{"compound": "CaScO(AsO4)", "space_group": "C2/c", "method": "r²SCAN", "me* [m_e]": 0.53}
{"compound": "tetragonal Li₂KAsS₄", "space_group": "I4̄2m", "method": "r²SCAN", "me* [m_e]": 0.64}
{"compound": "cubic Cs₂MnSnBr₆ (cesium manganese tin bromide)", "space_group": "Fm3̄m", "method": "r2SCAN+U+rVV10", "me* [m_e]": 0.38}
{"compound": "orthorhombic CuMg₁₄CoO₁₆ (copper magnesium cobalt oxide)", "space_group": "Pmmm", "method": "r2SCAN+U", "me* [m_e]": 2.20}
{"compound": "orthorhombic TlMgPO₄·6H₂O", "space_group": "Pmn2₁", "method": "r2SCAN+rVV10", "me* [m_e]": 1.10}
{"compound": "triclinic C₃₀H₃₆Cl₄Mn₂N₆", "space_group": "P1̄", "method": "r2SCAN+rVV10", "me* [m_e]": 15.00}
{"compound": "orthorhombic NaCuPuS₃ (sodium copper plutonium sulfide)", "space_group": "Cmcm", "method": "r²SCAN", "me* [m_e]": 7.40}
{"compound": "monoclinic BaSnTe₂ (barium tin telluride)", "space_group": "P2₁/c", "method": "r2SCAN+rVV10", "me* [m_e]": 0.38}
{"compound": "monoclinic BaAl₂SnS₆ (barium aluminum tin sulfide)", "space_group": "C2/c", "method": "r2SCAN+rVV10", "me* [m_e]": 0.39}
{"compound": "CsRe3O6F10", "space_group": "P-1", "method": "r²SCAN", "me* [m_e]": 32.00}
{"compound": "tetragonal CaLi₂GeSe₄", "space_group": "I4̄2m", "method": "r²SCAN", "me* [m_e]": 0.40}
{"compound": "monoclinic Na₃Mn₂TaSe₆ (sodium manganese tantalum selenide)", "space_group": "C2/m", "method": "r²SCAN", "me* [m_e]": 0.90}
{"compound": "rhombohedral CaThB₂O₆", "space_group": "R3̄", "method": "r²SCAN", "me* [m_e]": 2.60}
{"compound": "monoclinic C₅H₈N₂O₄S", "space_group": "P2₁/c", "method": "r2SCAN+rVV10", "me* [m_e]": 16.00}
{"compound": "cubic CaBa₈B₆N₁₂", "space_group": "Pm3̄m", "method": "r²SCAN", "me* [m_e]": 0.58}
{"compound": "rhombohedral Sr₄N₂HI", "space_group": "R3̄m", "method": "r²SCAN", "me* [m_e]": 0.84}
{"compound": "tetragonal BiCuOS (bismuth copper oxysulfide)", "space_group": "P4/nmm", "method": "r²SCAN", "me* [m_e]": 0.36}
{"compound": "orthorhombic CsCuS₄ (cesium copper sulfide)", "space_group": "P2₁2₁2₁", "method": "r2SCAN+rVV10", "me* [m_e]": 2.10}
{"compound": "Na3Ag3P2", "space_group": "R-3m", "method": "r²SCAN", "me* [m_e]": 0.22}
{"compound": "monoclinic Al₂CaSiO₆", "space_group": "Cc", "method": "r²SCAN", "me* [m_e]": 0.46}
{"compound": "famatinite Cu₃SbS₄", "space_group": "I4̄2m", "method": "HSE06 with spin–orbit coupling", "me* [m_e]": 0.31}
{"compound": "orthorhombic Sr₂AsO₄Br", "space_group": "Pbcm", "method": "r²SCAN", "me* [m_e]": 0.43}
{"compound": "monoclinic ordered BaTe₀.₅Se₀.₂₅S₀.₂₅", "space_group": "P2/m", "method": "r2SCAN+rVV10", "me* [m_e]": 0.42}
{"compound": "C12H12CuN4O4", "space_group": "C2/c", "method": "r2SCAN+rVV10", "me* [m_e]": 19.00}
{"compound": "tetragonal Ba₂CuIrO₆ (barium copper iridium oxide)", "space_group": "I4/mmm", "method": "r²SCAN", "me* [m_e]": 1.30}
{"compound": "monoclinic CsTl₂OsCl₈ (cesium thallium osmium chloride)", "space_group": "P2/m", "method": "r2SCAN+rVV10", "me* [m_e]": 4.30}
{"compound": "triclinic BaCr₂P₄O₁₄", "space_group": "P1̄", "method": "r2SCAN+U", "me* [m_e]": 3.70}
{"compound": "orthorhombic LiK₂PSe₄", "space_group": "Fddd", "method": "r2SCAN+rVV10", "me* [m_e]": 1.40}
{"compound": "monoclinic CmSeBr", "space_group": "P2₁/c", "method": "r2SCAN+rVV10", "me* [m_e]": 14.00}
{"compound": "monoclinic Cr₂S₃ (dichromium trisulfide)", "space_group": "P2₁/m", "method": "r²SCAN", "me* [m_e]": 1.60}
{"compound": "orthorhombic Cs₄Mg₃H₁₀ (cesium magnesium hydride)", "space_group": "Cmce", "method": "r²SCAN", "me* [m_e]": 0.60}
{"compound": "monoclinic TbO₂H₂Br", "space_group": "P2₁/m", "method": "r2SCAN+rVV10", "me* [m_e]": 0.98}